According to DFT (r2SCAN), O interstitial near the o-Hf0.5Zr0.5O2(100)/a-SiO2 interface (3.0 Å into the orthorhombic Hf0.5Zr0.5O2 from interface 2, bonded to 1 Hf + 2 Zr at charge +1, bonded to 1 Hf + 2 Zr at charge -2) (remark: one site in one model; includes a wider rearrangement of the stack; the defect moves or rebonds away from this site; its depth differs with its charge; the same calculation in HSE06 missed its lab check) has an E_t − E_V (+1/0, o-Hf0.5Zr0.5O2) of 0.74 eV.

According to TASK, O interstitial near the o-Hf0.5Zr0.5O2(100)/a-Al2O3 interface (4.7 Å into the orthorhombic Hf0.5Zr0.5O2 from interface 2, bonded to 1 Hf + 2 Zr at charge 0, bonded to 2 Hf + 2 Zr at charge -2) (remark: one site in one model; a metastable level in HSE06; the defect moves or rebonds away from this site; its depth differs with its charge; the same calculation in HSE06 missed its lab check) has an E_t − E_V (0/-1, o-Hf0.5Zr0.5O2) of 1.99 eV and an E_t − E_V (-1/-2, o-Hf0.5Zr0.5O2) of 1.12 eV.